DFT results

| crystal | symmetry | functional | θD^el [K] |
|---|---|---|---|
| Fr3K2AgP2 | R-3m | DFT (PBEsol) | 128.7 |
| RbAgI2 | I-4m2 | DFT (PBEsol) | 113.4 |